{"compound": "CaCdPH", "space_group": "P63mc", "system": "(11-20) surface, 8.4 Å film", "method": "PET-MAD-S 1.6 (machine-learned potential)", "E_surf [J m-2]": 0.75}
{"compound": "BiCrF6", "space_group": "#148", "method": "AM05", "maximum atom-resolved spin moment [Bohr magnetons]": 2.360}
{"compound": "Ni2AuInSb", "space_group": "#156", "method": "MACE-MPA-0 (machine-learned potential)", "cell volume per atom [A^3/atom]": 17.5}
{"compound": "Cd3Se2Te", "space_group": "I-4m2", "system": "neutral Se vacancy, 30-atom cell", "method": "HSE06 hybrid DFT", "mean outward relaxation of the nearest neighbours around the defect [Å]": -0.284, "maximum host-atom displacement [Å]": 0.690}
{"compound": "Y7Pt2Se2", "space_group": "Imm2", "system": "neutral Y vacancy (next to 2 Pt and 2 Se), 33-atom cell, from the pure elements", "method": "r2SCAN meta-GGA", "formation enthalpy [eV]": 2.65}
{"compound": "LaY2In6", "space_group": "#191", "system": "(10-10) facet, 22.1 Å film", "method": "r2SCAN meta-GGA", "E_surf [J m-2]": 0.71}
{"compound": "Pb2Sn2MgCdSe6", "space_group": "C2", "method": "DFT (PBEsol)", "cell volume per atom [A^3/atom]": 25.4}
{"compound": "vanadium ditelluride (VTe2)", "space_group": "#160", "method": "rev-vdW-DF2", "net magnetic moment μ [Bohr magnetons per atom]": 0.28}
{"compound": "H-type La2Si2O7", "space_group": "P-1", "system": "neutral Si vacancy (site 1 of 4), 44-atom cell, from the pure elements", "method": "DFT (PBEsol)", "formation enthalpy [eV]": 11.24}
{"compound": "InB4Sb5", "space_group": "#8", "system": "V_B^0 (site 1 of 2), 30-atom cell, from the pure elements", "method": "r2SCAN meta-GGA", "remark": "doubtful: it includes the strain energy of another functional's geometry", "formation enthalpy [eV]": -0.56}
{"compound": "MgZn5Se4Te2", "space_group": "#157", "system": "(10-10) facet, 6.2 Å film", "method": "DFT (PBEsol)", "E_vac − E_VBM [eV]": 5.92}
{"compound": "TaPdCu4", "space_group": "#216", "method": "HSE06 hybrid DFT", "remark": "doubtful: the average over energy may be far from the value at the Fermi level itself, and can even change the other way", "N(E) within ~0.4 eV of E_F [states/eV per atom]": 0.366}
{"compound": "MgMnBi2S4Br2", "space_group": "#12", "system": "(110) facet, 11.1 Å film", "method": "r2SCAN+rVV10", "remark": "not the ground state; doubtful: it includes the strain energy of another functional's geometry", "E_surf [J m-2]": 0.53}
{"compound": "YbAu3", "space_group": "Pmmn", "system": "(100) surface, 9.9 Å film", "method": "HSE06 hybrid DFT", "calculated E_g [eV]": 0.00}
{"compound": "cubic perovskite STO", "system": "Ca_Ti, 1 in 8", "method": "r2SCAN meta-GGA", "a [Å]": 3.962, "lattice volume change on a per-atom basis [%]": 4.265}
{"compound": "Mg2Si", "space_group": "Fm-3m", "experiment": "band gap = 0.78 eV (antifluorite, indirect, extrapolated to 0 K, electrical measurements)", "method": "HSE06 hybrid DFT", "calculated largest E_g near the Fermi energy [eV]": 0.579, "calculated energy separation between the highest filled and lowest empty states [eV]": 0.579}
{"compound": "ordered In0.5Ga0.5As0.75Sb0.25", "space_group": "#25", "system": "Hg_Ga (next to 4 As), 1 in 8", "method": "r2SCAN+SOC", "substitution energy E_sub [eV]": 1.03}
{"compound": "ScPdAuAg", "space_group": "#119", "method": "r2SCAN meta-GGA", "cell volume per atom [A^3/atom]": 17.0}
{"compound": "W3P2N", "space_group": "R32", "method": "PET-MAD-S 1.6 (machine-learned potential)", "arithmetic mean of the Voigt and Reuss shear moduli [GPa]": 125.6, "Young's modulus (Voigt–Reuss–Hill average) [GPa]": 325.5, "largest normal-mode wavenumber at the simulation cell's Brillouin-zone center [cm-1]": 434.3, "WN–WP mixing energy (P-6m2 endmembers as reference) [meV per atom]": 216.5, "Poisson's ratio (Voigt–Reuss–Hill average)": 0.296, "polycrystalline P-wave velocity [km s⁻¹]": 5.702}
{"compound": "CoPt2Cu", "space_group": "R3m", "method": "AM05", "remark": "doubtful: it includes the strain energy of another functional's geometry", "ΔH_f [eV per atom]": 0.03}
{"compound": "TaIrSi", "space_group": "#62", "system": "(001) facet, 14.5 Å film", "method": "DFT (PBEsol)", "E_surf [J m-2]": 3.20}
{"compound": "Pt5In", "system": "(010) film, about 12 Å thick, with Ni for the outermost Pt", "method": "r2SCAN meta-GGA", "net magnetic moment μ [Bohr magnetons per atom]": 0.30}
{"compound": "NbW2Mo", "space_group": "#216", "system": "(110) facet, 4.5 Å film", "method": "HSE12", "calculated E_g [eV]": 0.00}
{"compound": "TiNb11", "space_group": "P2/m", "method": "HSEsol", "calculated E_g [eV]": 0.00}